Calculated properties

Compound & Space group & Case & Theory & Remark & Result \\
\hline
tetragonal Bi2CaRh (100) & P4/nmm & 6.8 Å film & HSE06 & - & DOS within ~0.2 eV of EF 0.327 states/eV per atom \\
D022 Al3V & - & Ag dopant on an Al site (site 1 of 2), 1 in 27 & HSE06 & - & substitutional energy 1.78 eV \\
cubic CHfN3Ti3 & Pm-3m & neutral N-on-C antisite, 32-atom cell, from the pure elements & r2SCAN+SOC & - & defect formation energy -1.54 eV \\
tetragonal Te4Zr5 & I4/m & - & optPBE-vdW & - & DOS within ~0.4 eV of EF 0.692 states/eV per atom \\
monoclinic Mg2Sr3Zn7 (100) & C2/m & 14.0 Å film & PBEsol & - & surface energy γ 0.75 J/m2 \\
PoS & P1 & neutral Po vacancy (1-fold site), 24-atom cell, S-rich & LDA & doubtful: it includes the strain energy of another functional's geometry & defect formation energy 1.07 eV \\
monoclinic HfMg3N6Ti2 (010) & C2/m & 4.6 Å film & optB88-vdW & - & valence band maximum below the vacuum level 4.13 eV \\
tetragonal O8SiZr3 & I-42m & neutral Zr vacancy (8-fold site), 24-atom cell, from the pure elements & LAK & doubtful: it includes the strain energy of another functional's geometry & defect formation energy 18.13 eV \\
hexagonal In3Sc10Te3 & P-62m & neutral Sc-on-In antisite, 32-atom cell & r²SCAN & - & average outward movement of the atoms coordinating the defect site -0.001 Å; largest displacement of a host atom 0.420 Å \\
hexagonal Si3Y5 & P63/mcm & Cd dopant on a Si site, 1 in 18 & OFR2 & doubtful: it includes the strain energy of another functional's geometry & substitutional energy 1.79 eV \\
trigonal In6S2Se3Te & P3m1 & - & r2SCAN+D4 & doubtful: it includes the strain energy of another functional's geometry & formation energy from the elements -0.64 eV per atom \\
Sb4S3Te3 & P2/m & sheet, 3 layers & vdW-DF-cx & doubtful: the gap is so narrow that the bands may be crossed or inverted & calculated smallest direct gap 0.199 eV \\
Ba3Cu2O5 & - & (010) film, about 8 Å thick (on the ordered crystal's own axes), with Sr for the outermost Ba & PBEsol & - & maximum local spin moment 0.269 μB \\
rhombohedral BaPtSrZn & R3m & Ca dopant on a Sr site, 1 in 7 & MS-B86bl & doubtful: it includes the strain energy of another functional's geometry & substitutional energy 0.02 eV \\
AuCaInMg & - & (110) film, about 12 Å thick (on the ordered crystal's own axes), with Zn for the outermost In & r²SCAN & doubtful & DOS within ~0.2 eV of EF 0.554 states/eV per atom \\
hexagonal MgPbSSe & P-6m2 & - & PBEsol & - & hole effective mass (harmonic mean over directions) 0.300 m_e; GH 26.35 GPa; polycrystalline Young's modulus (Hill) 69.17 GPa; elastic tensor component C11 86.49 GPa; elastic tensor component C12 44.81 GPa \\
CdZn5SeTe5 & P3m1 & neutral Se-on-Te antisite (site 3 of 5), 36-atom cell, from the pure elements & PBEsol & - & defect formation energy -0.41 eV \\
Ca4MgSn3 & C2/c & - & HSE06 & - & DOS within ~0.4 eV of EF 0.569 states/eV per atom \\
monoclinic ordered Sn0.8Ge0.2Te & C2/m & neutral Sn-on-Te antisite (site 3 of 3), 30-atom cell, from the pure elements & N12 & doubtful: it includes the strain energy of another functional's geometry & defect formation energy 0.99 eV \\
tetragonal Al2CuPd & P4/mmm & Co dopant on a Cu site, 1 in 8 & r²SCAN & - & DOS within ~0.4 eV of EF 0.250 states/eV per atom \\
rhombohedral AlBaCuZn & R3m & Si dopant on an Al site, 1 in 8 & PET-MAD-S 1.6 (machine-learned potential) & - & substitutional energy -0.04 eV \\
Ge4Si3C3 & Cm & neutral Si vacancy (next to 4 Ge), 30-atom cell, from the pure elements & MS-PBEl & doubtful: the cell isn't fully relaxed & defect formation energy -1.10 eV \\
Hf3Zr2S5Se5 & Cm & - & LDA & doubtful & average electron effective mass 0.51 m_e \\
tetragonal Na4NpO5 & I4/m & neutral O vacancy (6-fold site), 30-atom cell & r²SCAN & - & total magnetization of the cell 5 μB; maximum local spin moment 1.960 μB \\
orthorhombic RhTi7 (100) & Immm & 7.7 Å film & vdW-DF2 & - & work function Φ 3.06 eV \\
trigonal KLi2LuSb2 (11-20) & P-3m1 & 11.5 Å film & LDA & - & valence band maximum below the vacuum level 3.78 eV \\
Mo3Zn2N & P4132 & (001) surface, 8.4 Å film & vdW-DF-C09 & - & work function Φ 4.10 eV \\
monoclinic CaO6Ta2 (010) & C2/m & 3.8 Å film & HSE06 & - & calculated smallest direct gap 5.009 eV \\
cubic BaGePd (110) & P213 & 14.3 Å film & HISS & - & work function Φ 2.34 eV \\
hexagonal Al4BaO7 & P63/m & - & r2SCAN-L & - & atomic volume 11.6 Å^3/atom \\
tetragonal Br2Cl4Rb2Ti & I4/mmm & - & PET-OMat-S (machine-learned potential) & - & bulk elastic modulus 10 GPa \\
Ga3AlSb4 & C2221 & Pb substituting for Al, 1 in 4 & HSE06 & doubtful: it includes the strain energy of another functional's geometry & substitutional energy 1.65 eV \\